Q: What does ωB97M-V//ωB97X-D3(BJ) give for the gas-phase dissociation HfFCl2⁺ → HfFCl⁺ + Cl (remark: not checked against measurements)?
A: The 0 K dissociation energy is 4.89 eV.

Q: What does ωB97M-V//ωB97X-D3(BJ) give for gas-phase fragmentation of the SiF<sub>2</sub>BrI⁻ anion to SiF<sub>2</sub>I⁻ and atomic bromine (remark: not checked against measurements)?
A: The 0 K dissociation energy is 2.13 eV.